r2SCAN on r2SCAN+rVV10 geometries gives the reaction Si-O + NH3 → Si-NH2 + H-O of one molecule with one Si-O bond in a-HfSiO4 (one scissile bond (1.59 Å, chosen for a low TS), attacked Si center bound to 4 O, leaving-group O to 1 Si and 1 Hf at 117° to the scissile bond) (remark: not checked against measurements; a learned potential made the glass; other bonds change too; the search is unsure in glasses with a metal) a reactant complex energy with respect to the isolated molecule and the empty glass of -1.47 eV.
optB86b-vdW on r2SCAN geometries predicts that Na in solid solution in tetragonal Ti2N in P42/mnm (Δμ_i ≤ 0 and vacancy E_f ≥ 0 as the only bounds on the rich limits, no limits from other compounds) (remark: the same calculation in r2SCAN missed its lab check) has an activation energy for Ti-vacancy-mediated diffusion at equilibrium under Ti-rich conditions, referenced to the most stable site of 5.86 eV and an equilibrium activation energy for diffusion by the Ti vacancy mechanism, relative to its most stable site (N-rich limit) of 3.69 eV.